Computed values

formula	method	remark	Re interstitial(cy) migration barrier along [001] [eV]	Re interstitial(cy) migration barrier along [13̄0] [eV]
Re diffusion along the Σ5 (310)[001] symmetric tilt grain boundary in bcc Mo	RPBE	the same calculation in r2SCAN missed its lab check	0.68	0.77